First-principles data

- monoclinic calcium ruthenium oxide (Ca4Ru2O9) (space group P2_1/c), (10-1) surface plane, terminated by a half layer of O over Ca2O0.5 (out of Ca3O), O, 3 O, CaRu2, 3 O and O, from the bulk band edges: r²SCAN electron affinity 2.88 eV
- hetaerolite (zinc manganite), (110) surface plane, terminated by a half layer of Zn over 2 O, from the bulk band edges: HSE06 electron affinity 2.83 eV